{"formula": "shorted FeCAP made of (001)-oriented Pca21 Hf0.5Zr0.5O2 and (111)-oriented, titanium-terminated TiN electrodes", "case": "8 cation planes thick, ordered alloy, rock-salt TiN strained to fit the film, abrupt single-domain model, polarization counted from cubic fluorite, polarized from bottom to top, with one added O atom between cation planes 2 and 3 from the bottom, one per 79 Å², neutral cell", "xc": "r2SCAN+rVV10", "remark": "not checked against measurements; the film became distorted at an interface", "shortest relaxed O–Zr distance from the added O [Å]": 2.06, "distance from the added O to the nearest O (after relaxation) [Å]": 2.26, "shortest relaxed O–Hf distance from the added O [Å]": 2.11}